Calculated properties

* amorphous In-Ga-Zn oxide (In:Ga:Zn = 1:3:6), O atom (of a hydroxyl; neighbours Zn at 1.97 Å (which has 4 O), In at 2.14 Å (5 O); H at 0.970 Å; 0.97 Å from the defect) at interstitial H (charge +1; as a hydroxyl; nearest metals Zn at 2.5 Å, Zn at 2.5 Å, In at 2.7 Å, Ga at 2.9 Å and Zn at 3.0 Å): LAK ΔSCF on r2SCAN geometries (remark: a learned potential made the glass; the structure isn't a minimum in HSE06; without the cell's charged background, about 0.2 eV higher per unit of positive charge) O 1s core-level binding energy shift relative to the O average in the defect-free film 1.38 eV
* hydroxylated MgO(111), with 13.1 bridging OH per nm², band of the O-H stretch of weakly hydrogen-bonded OH bonded to three Mg (3 modes per cell) at the reacting site after the step O-H* + SiMe3(NMe2) → O-SiMe3* + HNMe2, 0.9 nm² cell: DFT (PBEsol) (remark: not checked against measurements; the product may have lower forms) integrated IR absorption intensity per cell, polarised along the surface normal 96 km/mol